First-principles data

## Zr6Cr3Ir2Au (space group Cmmm)
r²SCAN results
average DOS within approximately ±0.4 eV of the Fermi level: 0.693 states/eV per atom
degree of spin polarisation around EF: -38.63 %
largest on-site spin moment: 2.698 μB

## monoclinic Sn₂PbGeSe₈ (space group P2/m)
HSE03 results
average DOS within approximately ±0.4 eV of the Fermi level: 0.431 states/eV per atom